crystal & symmetry & case & method & remark & result \\
\hline
non-crystalline Si3N4 with 4.3 surface NH2 and 4.3 surface NH per square nanometer & - & Mo(CO)6 adsorbed on a full inhibitor layer of butyltrihydroxysilane (bound by Si(nBu)(OH)3 + NH2* → SiC4H11O3* + NH3; 3.4 per nm²), less one molecule per cell,, 1.16 nm² supercell, gas pressure 10 Pa & transition-state theory on rev-vdW-DF2//r²SCAN+rVV10 & not checked against measurements; one patch of a glass that a learned potential made; the reference layer relaxed to a lower form; the slab has a lower form; with estimated vibrations & log10 of the equilibrium fractional coverage by the intact molecule, ignoring reactions (250 °C) -6.2 \\
YF3(010) slab & - & reaction Y(NH3)* + NH3(g) → Y(NH3)2* at a top Y atom (originally bonded to 8 F), A = 1.66 nm² per surface cell & HSE06-D3(BJ)//r²SCAN+rVV10 & not checked against measurements; a state may be metastable & reaction energy of the ligand's uptake 0.59 eV \\
amorphous Al2O3 with 7.2 F per nm² & - & reaction Al* + 3 F* + SiCl4(g) → Al vacancy + AlF2Cl(g) + SiFCl3(g) at a top Al atom (originally bonded to 2 O and 2 F), 1.11 nm² cell & ωB97M-V//r²SCAN+rVV10 & r2SCAN+rVV10 missed its lab check on which materials etch; one patch of a glass that a learned potential made; the surface is metastable, as it has a lower form & overall reaction energy per atom removed 2.85 eV \\
the gas-phase reaction MoCl4(OH) → MoCl4 + OH & - & - & a collision-limit estimate on r²SCAN-D4//PBE0-D3(BJ) & not checked against measurements & log10 of an upper bound on the high-pressure rate constant in s⁻¹ (200 °C) -11.3; log10 of an upper bound on the high-pressure rate constant in s⁻¹ (300 °C) -6.4; log10 of an upper bound on the high-pressure rate constant in s⁻¹ (400 °C) -3.0 \\
CF3C(O)2CHC(CF3)O adsorbed on the Ir(111) surface & - & - & rev-vdW-DF2 & - & net Bader charge on the adsorbate -1.15 e; work function change on adsorption (one adsorbate per 1.61 nm²) 0.29 eV; highest harmonic wavenumber of the adsorbate 3015 cm-1 \\
amorphous Ga2O3 & - & O atom (bonded to 3 Ga; 2.70 Å from the defect) at an O vacancy holding two H (charge 0; as two H on metals; the missing O was bonded to 4 Ga; nearest metals Ga at 1.8 Å, Ga at 2.1 Å, Ga at 2.2 Å, Ga at 2.3 Å and Ga at 3.2 Å) & HSE06 on r²SCAN geometries & such values missed their lab check; a learned potential made the glass & quadrupole coupling C_Q of ¹⁷O 6.22 MHz \\
trigonal Ti6O & P-31m & r2SCAN lattice parameters and atomic positions & r²SCAN + Boltzmann transport with a constant mean free path & not checked against measurements & transverse orbital magnetoresistance Δρ/ρ (averaged over three axes, with field times mean free path at 100 T nm) 1.1 %; transverse orbital magnetoresistance Δρ/ρ (averaged over three axes, with field times mean free path at 1000 T nm) 25 %; longitudinal orbital magnetoresistance Δρ/ρ (averaged over three axes, with field times mean free path at 100 T nm) 0.62 %; longitudinal orbital magnetoresistance Δρ/ρ (averaged over three axes, with field times mean free path at 1000 T nm) 11 % \\
chlorine-passivated germanium (001) surface with 2×1 periodicity & - & neutral Sn atom on Ge's site, lateral cell area of 1.28 nm² & r²SCAN+rVV10 & this method missed its lab check & segregation energy from the ninth atomic layer to the top atomic layer (negative if favourable) -0.27 eV; segregation energy from the ninth atomic layer to the second atomic layer (negative if favourable) -0.04 eV; segregation energy from the ninth atomic layer to the third atomic layer (between the dimer rows) (negative if favourable) -0.18 eV; segregation energy from the ninth atomic layer to the third atomic layer (under a dimer row) (negative if favourable) 0.05 eV; segregation energy from the ninth atomic layer to the fourth atomic layer (between the dimer rows) (negative if favourable) -0.12 eV; segregation energy from the ninth atomic layer to the fourth atomic layer (under a dimer row) (negative if favourable) 0.09 eV \\
c-boron nitride & - & substitutional O on the N site (O_N), +1 charge state, 1 × 10²⁰ defects per cm³, excluding phonon scattering by free carriers & r²SCAN + T-matrix and Boltzmann transport & this method missed its lab check on dopants that give free carriers; the defect's scattering is probably a little low & lattice thermal conductivity at 300 K (with only the defect's force-constant change) 649 W/(m K) \\
the reaction Al(acac)* → Al* + acac* on Al/Ir-terminated IrAl(110) & - & acac: acetylacetonate & RPBE//rev-vdW-DF2 & this method puts whole depositions too far uphill & reaction energy (each species adsorbed separately) 2.44 eV \\
pair of neutral Cl and La atoms in vacuum & - & lowest electronic state found, relative to the separated-atom limit & scalar-relativistic LDA & not checked against measurements & interaction energy (0.6 Å apart) 933.5 eV; interaction energy (0.7 Å apart) 559.9 eV; interaction energy (0.8 Å apart) 361.4 eV; interaction energy (0.9 Å apart) 240.5 eV; interaction energy (1 Å apart) 163.1 eV; interaction energy (1.1 Å apart) 110.1 eV \\
low-k organosilicate glass (SiCOH) with a 2:3 CH3:Si ratio (Si27C18O45H54 supercell) & - & reaction Si-CH3 + CH3OH → Si-OCH3 + CH4 of one molecule with one Si-CH3 bond, at one 1.84 Å bond picked for a low transition state and for a low product, with the attacked Si bonded to 3 O and 1 C, and the leaving C to 3 H and 1 Si at angles of 109°, 112° and 112° to the bond & r²SCAN on r²SCAN+rVV10 geometries & not checked against measurements; the glass is a bond-switching model & energy of the molecule beside the bond before it reacts (relative to the free gas and the empty glass) -0.30 eV \\